FePd intermetallic (space group R3̄m)
functional: PBEsol
electronic DOS in a window of about ±0.2 eV centered on the Fermi energy: 0.862 states/eV per atom
mean carrier speed at the Fermi energy: 3.838 10⁵ m/s
spin polarization near the Fermi level: -67.67 %
maximum spin magnetic moment on a single atom: 2.937 μB
lab value: FePd (CuAu (L1_0) type, ordered, P4/mmm): ordered moment = 2.9 μB (for Fe, extrapolated to 0 K, neutron diffraction and magnetization)

potassium copper bismuth oxide (KCuBi₂O₆) (space group R32)
functional: PBEsol
remark: doubtful: it includes the strain energy of another functional's geometry
mixing energy relative to CuBiO₃ and KBiO₃ in the R3̄c structure: 79.03 meV per atom

In₃AsSb₂ (space group I4̄m2), (100) surface plane, 9.1-Å-thick slab
functional: LAK
computed Eg (direct): 1.002 eV

NiPS3 (space group C2/m), sheet, 1 layer
functional: PBE+D3(BJ)
remark: not the ground state
electronic DOS in a window of about ±0.2 eV centered on the Fermi energy: 0.248 states/eV per atom
spin polarization near the Fermi level: -5.77 %
maximum spin magnetic moment on a single atom: 1.209 μB

titanium iridium silicide (TiIrSi₂), thin film exposing the (100) face, around 8 Å in thickness, indices relative to the ordered structure's axes, outermost Ir exchanged for Pt
functional: PBEsol
work function φ: 4.49 eV

ordered In₀.₂₅Ga₀.₇₅S (space group P3m1), neutral gallium vacancy (V_Ga) (site 1 of 3), 32-atom cell, μi = μi(pure element)
functional: PBE+rVV10L
remark: doubtful: it includes the strain energy of another functional's geometry
formation enthalpy: 3.24 eV

ordered ZnS₀.₅Se₀.₅ (space group P6₃mc), (101̄0) surface plane, 6.8-Å-thick slab
functional: HSE06@PBE
ionisation energy: 6.36 eV

permingeatite (Cu₃SbSe₄), (100) surface plane, 5.6-Å-thick slab
functional: r2SCAN
electronic DOS in a window of about ±0.2 eV centered on the Fermi energy: 0.460 states/eV per atom

TiCo₂Al₂ intermetallic (space group I4mm), (110) surface plane, 4.0-Å-thick slab
functional: MACE-MPA-0 (machine-learned potential)
surface energy: 1.87 J/m²

Pd, (001) film, about 10 Å thick, with Co for the outermost Pd
functional: PBE
electronic DOS in a window of about ±0.2 eV centered on the Fermi energy: 1.238 states/eV per atom
spin polarization near the Fermi level: -71.55 %
maximum spin magnetic moment on a single atom: 2.101 μB

WNbGe₂Si₂ (space group Amm2), (010) surface plane, 9.4-Å-thick slab
functional: PBEsol
electronic DOS in a window of about ±0.2 eV centered on the Fermi energy: 0.584 states/eV per atom

B₄N₃P (space group R3̄m), two-dimensional structure, 5 monolayers
functional: PBE+D3(BJ)
computed Eg (direct): 2.805 eV

Ca₃GeS (space group Pnma)
functional: PET-OMat-S (machine-learned potential)
formation energy per atom: -1.15 eV/atom

W2MoSi6 (space group C222), V substituting for W, 1 in 8
functional: PBEsol
computed HOMO-LUMO energy gap ΔEHL: 0.000 eV

ScPO₄ (space group I4̄), lead-for-scandium substitution (Pb_Sc), on 1 of 4 sublattice sites
functional: PET-OMat-S (machine-learned potential)
substitution energy: 7.43 eV

2H-SnS2 (space group P-3m1), sheet, 1 layer
functional: PBE+D3(BJ)
avg. NN distance rNN: 2.584 Å
distance between the outermost atomic planes: 2.965 Å
lattice constant a: 3.667 Å

In2Al2AsSb3 (space group Pmm2), neutral As-on-Sb antisite (site 1 of 2), 32-atom cell, from the pure elements
functional: PBE
formation enthalpy: -0.36 eV

Zn2HfGeO6 (space group R3)
functional: PBEsol+U
computed largest spacing between adjacent energy levels near the Fermi level: 3.153 eV
computed HOMO-LUMO energy gap ΔEHL: 3.153 eV

LiSbSe₂ (space group Cm), (010) surface plane, 11.2-Å-thick slab
functional: LDA
surface energy: 0.29 J/m²

Y₂PtPdBi₂ intermetallic (space group R3m), (112̄0) surface plane, 7.0-Å-thick slab
functional: PBE
remark: doubtful
work function φ: 3.41 eV

BaAg5 (space group P6/mmm), under -0.8% of biaxial strain in the (0001) plane
functional: PBEsol
electronic DOS in a window of about ±0.4 eV centered on the Fermi energy: 0.441 states/eV per atom

ordered MgS₀.₂₅Se₀.₇₅ (space group R3m), (112̄0) surface plane, 6.2-Å-thick slab
functional: LDA
ionisation energy: 6.14 eV

SnGe2SeTe2 (space group P3m1), neutral Te vacancy (6-fold site), 24-atom cell, from the pure elements
functional: AM05+SOC
remark: doubtful: it includes the strain energy of another functional's geometry
formation enthalpy: 1.77 eV

HfNF (space group F4̄3m), (110) surface plane, 9.1-Å-thick slab
functional: PBEsol
avg. NN distance rNN: 2.138 Å
slab thickness d between the centres of the outermost atoms: 8.167 Å
shortest interatomic distance: 2.045 Å

Ca4ZnO5 (space group I4/m), Ga substituting for Ca, 8.33% Ga
functional: PBE+D3(BJ)
M_tot per cell: 0.926 μB
maximum spin magnetic moment on a single atom: 0.231 μB

IrBi2 (space group P21/c), (010) surface, 10.2 Å film
functional: PBEsol
surface energy: 0.91 J/m²

GaInNAs (space group P3m1), (112̄0) surface plane, 7.4-Å-thick slab
functional: r2SCAN
remark: doubtful: it includes the strain energy of another functional's geometry
surface energy: -0.13 J/m²

Ru₂NiAl₃ intermetallic (space group Cmmm), (010) surface plane, 18.5-Å-thick slab
functional: PBEsol
avg. NN distance rNN: 2.516 Å
slab thickness d between the centres of the outermost atoms: 16.50 Å
shortest interatomic distance: 2.468 Å

PbBrI (space group P3m1), sheet, 3 layers
functional: rev-vdW-DF2
remark: doubtful
ionisation energy: 6.27 eV

CdTeMoO₆ (space group P4̄2₁m), two-dimensional structure, thickness 1 layer
functional: PBE+D3(BJ)
electron affinity (EA): 4.80 eV

Au (space group I4/mmm), (001) surface plane, 8.6-Å-thick slab
functional: PBE
remark: doubtful: it includes the strain energy of another functional's geometry
surface energy: 0.97 J/m²
lab value: Au (Fm-3m): mean surface energy = 1.4 J/m² (solid-vapor)

HfSiO4 (space group Cmmm), (010) surface, 13.0 Å film
functional: HSE06@PBE
computed bandgap: 3.49 eV
lab value: bulk HfSiO4 (amorphous): band gap = 6.0 eV